Bi1 Ga1 Ni2 Zr2 in I-42d
functional: DFT (r2SCAN)
static k value: 26.1

S6 V5 in P-31c, T/K = 600
functional: DFT (r2SCAN)
lattice thermal conductivity along the a axis within a single 100 nm grain: 3.1 W/m-K
intragranular κ_lat along the b axis (grain size 100 nm): 3.1 W/m-K
κ_L ∥ c (within one 100 nm grain): 4.3 W/m-K

S1 Se2 in P1
functional: r2SCAN and r2SCAN+rVV10
largest linear electro-optic coefficient: 3.76 pm/V
largest product of the cubed refractive index and the Pockels coefficient: 45.0 pm/V
largest electro-optic n³r normalised to the permittivity along the field: 8.43 pm/V

PtS2 in R-3m
functional: HSE06 with spin–orbit coupling
σ/τ at zero doping and T = 900 K: 0.00058 ×10¹⁸ per Ω m s

Ba1 In2 La2 S7 in Pbam
functional: r2SCAN with spin–orbit coupling
undoped Seebeck coefficient at 900 K: -743 μV/K

LaCuMgTe3 in P21/m
functional: r2SCAN and r2SCAN+rVV10
ω_LO,max: 244 cm⁻¹

Be2 F5 Rb1 in C2
functional: DFT (r2SCAN)
remark: signs depend on the cell's orientation
electro-optic coefficient r43: 0.49 pm/V
electro-optic coefficient r32: 0.30 pm/V
electro-optic coefficient r63: -0.26 pm/V
electro-optic coefficient r52: -0.20 pm/V
electro-optic coefficient r12: -0.16 pm/V
electro-optic coefficient r41: -0.14 pm/V

As1 Rh1 Ti1 in F-43m
functional: DFT (r2SCAN)
single-axis rms displacement u_rms (Ti, 0 K): 0.040 Å
single-axis rms displacement u_rms (Rh, 0 K): 0.033 Å
single-axis rms displacement u_rms (As, 0 K): 0.037 Å

As1 Ba1 Mn1 O6 in P312
functional: r2SCAN+U
remark: without LO-TO splitting
highest-frequency Γ mode without LO–TO splitting: 698 cm⁻¹

3R-CuCrO2
functional: hybrid DFT (HSE06)
clamped-ion dielectric permittivity ε(∞): 5.64
refractive index: 2.37
birefringence Δn: 0.269
sub-gap reflectivity R: 0.166
electronic polarizability α_e: 6.32 Å³ per formula unit

CuPt-type InGaP2
functional: DFT (r2SCAN)
remark: signs depend on the cell's orientation
piezoelectric constant e15: 0.03 C/m²
piezoelectric constant e22: 0.09 C/m²
piezoelectric constant e31: 0.03 C/m²
piezoelectric constant e33: -0.09 C/m²

Ag1 Co1 Cr4 Se8 in F-43m, T/K = 600
functional: DFT (r2SCAN)
percentage ratio of third-order to harmonic forces under classical thermal sampling: 27
% of heat-carrying phonon scattering from 4ph processes: 12
coherence contribution to lattice thermal conductivity in percent: 7

Ca1 F12 Sb2 in P-1, hole transport
functional: HSE06 with spin–orbit coupling
remark: The holes are so heavy that they may hop rather than move in bands, which the calculation assumes
Seebeck coefficient at 600 K and a carrier concentration of 1e+18 cm⁻³: 922 μV/K
Seebeck coefficient at 600 K and a carrier concentration of 1e+19 cm⁻³: 723 μV/K
Seebeck coefficient at 600 K and a carrier concentration of 1e+20 cm⁻³: 525 μV/K
Seebeck coefficient at 600 K and a carrier concentration of 1e+21 cm⁻³: 327 μV/K

perovskite NdGaO3, T/K = 600
functional: DFT (r2SCAN)
κ_ph: 3.3 W/m-K
isotopically pure lattice thermal conductivity: 3.4 W/m-K
κ_lat (grain size 100 nm): 2.7 W/m-K
lattice thermal diffusivity (D_lat): 0.99 mm²/s
heat capacity at constant volume (C_v): 3.36 MJ/(m³ K)
specific-heat-weighted anharmonic phonon linewidth in percent of frequency: 5.6

F1 Ho1 Mo1 O4 in P2_1/c
functional: DFT (r2SCAN)
ω_LO,max: 996 cm⁻¹

Al1 C1 O1 Sc1 in P6_3mc
functional: r2SCAN with spin–orbit coupling
σ/τ at zero doping and T = 900 K: 0.0016 ×10¹⁸ per Ω m s

montroydite (HgO) in Pnma
functional: r2SCAN+rVV10 and r2SCAN
electron Fröhlich coupling constant: 1.90
electron polaron binding energy: 72 meV
electron effective mass including polaronic renormalisation: 1.5 mₑ
hole Fröhlich coupling constant: 1.88
hole polaron binding energy: 73 meV
polaron-renormalised hole mass: 2.4 mₑ

CH10AlFN2O6P2 in Cmcm
functional: r2SCAN+rVV10
vibrational free energy F_vib at T = 50 K: 196 meV/atom
vibrational free energy F_vib at T = 100 K: 195 meV/atom
vibrational free energy F_vib at T = 200 K: 191 meV/atom
vibrational free energy F_vib at T = 298 K: 182 meV/atom
vibrational free energy F_vib at T = 600 K: 133 meV/atom
vibrational free energy F_vib at T = 1000 K: 30 meV/atom

Sr6AlIr2O12 in C2/m
functional: DFT (r2SCAN)
net magnetic moment μ: 0.14 μB per atom

Pt5 Sc1 Si1 in P4/mmm
functional: PBEsol with spin–orbit coupling
electrical resistivity at 300 K: 14.0 μΩ·cm

O3 Sn1 Ti1 in P2_1/m, T/K = 300
functional: r2SCAN+rVV10
lattice thermal conductivity along the a axis within a single 100 nm grain: 1.9 W/m-K
intragranular κ_lat along the b axis (grain size 100 nm): 4.4 W/m-K
κ_L ∥ c (within one 100 nm grain): 2.4 W/m-K

Co1 Ga3 in P4_2/mnm
functional: r2SCAN with spin–orbit coupling
remark: The undoped crystal's own electrons and holes change the coefficient by 10 μV/K or more up to 10²¹ per cm³ at 300 K, up to 10²¹ at 600 K and up to 10²¹ at 900 K, and the second set's often at heavier doping and lower temperature too. Those values, of which some even have their sign reversed, hang on the overlap, and on giving electrons and holes the same relaxation time
300 K intrinsic carrier concentration: 1e+21 per cm³
600 K intrinsic carrier concentration: 1.1e+21 per cm³
900 K intrinsic carrier concentration: 1.3e+21 per cm³

LaPdBi in F-43m
functional: r2SCAN+rVV10
remark: without LO-TO splitting
highest-frequency Γ mode without LO–TO splitting: 130 cm⁻¹

Al2 Se6 Zn3 in R3, T/K = 600
functional: DFT (r2SCAN)
κ_ph: 3.1 W/m-K
isotopically pure lattice thermal conductivity: 3.1 W/m-K
κ_lat (grain size 100 nm): 1.8 W/m-K
lattice thermal diffusivity (D_lat): 1.8 mm²/s
heat capacity at constant volume (C_v): 1.70 MJ/(m³ K)
specific-heat-weighted anharmonic phonon linewidth in percent of frequency: 3.0

2-MnP4 in P-1
functional: DFT (r2SCAN)
centre of the most intense infrared absorption band: 345 cm⁻¹
highest infrared intensity among the vibrational modes: 910 km/mol
total infrared absorption intensity: 2747 km/mol
ω_LO,max: 534 cm⁻¹

Fe3 Mn1 O5 in Cmcm, T/K = 300
functional: r2SCAN+U
phonon frequency at 50% of cumulative κ_lat (grain size 100 nm): 108 cm⁻¹
phonon frequency at 90% of cumulative κ_lat (grain size 100 nm): 290 cm⁻¹

TmN in Fm-3m
functional: DFT (r2SCAN)
single-axis rms displacement u_rms (Tm, 0 K): 0.028 Å
single-axis rms displacement u_rms (N, 0 K): 0.054 Å

Ca3 Mo1 O6 in R-3
functional: DFT (r2SCAN)
static k value: 15.7

ZnBeS2 in Cm, at 600 K
functional: DFT (r2SCAN)
phononic part of the thermal conductivity for heat flow along the crystallographic a axis: 7.2 W/m-K
lattice thermal conductivity along the b axis: 10 W/m-K
phonon thermal conductivity parallel to c: 7.3 W/m-K

Cu15Si4 in I-43d, at 300 K
functional: DFT (r2SCAN)
median free path ℓ of the phonons that carry heat: 11 nm
thermal-conductivity-weighted median phonon group velocity: 2.2 km s⁻¹
median relaxation time τ of the heat carriers: 4.6 ps

fergusonite YbNbO4
functional: DFT (r2SCAN)
net magnetic moment μ: 0.17 μB per atom

La2OTe2 in Ibam
functional: r2SCAN with spin–orbit coupling
remark: The undoped crystal's own electrons and holes change the coefficient by 10 μV/K or more up to 10¹⁸ per cm³ at 600 K and up to 10¹⁹ at 900 K, and the second set's often at heavier doping and lower temperature too. Those values, of which some even have their sign reversed, hang on the gap, and on giving electrons and holes the same relaxation time. r2SCAN usually makes a gap too narrow. HSE06 gives these bands a gap of 0.59 eV
σ/τ at zero doping and T = 300 K: 0.00066 ×10¹⁸ per Ω m s
σ/τ at zero doping and T = 600 K: 0.071 ×10¹⁸ per Ω m s
σ/τ at zero doping and T = 900 K: 0.43 ×10¹⁸ per Ω m s